Computed values

Formula; Space group; Functional; Remark; Result
Ti2MnFe; #123; CHGNet 0.3.0 (machine-learned potential); without LO-TO splitting; top zone-centre optical mode 267 1/cm
TaWMoN3; R3; optB88-vdW; -; density of electronic states g(E) within roughly 0.2 eV on either side of the Fermi level 0.513 states/eV per atom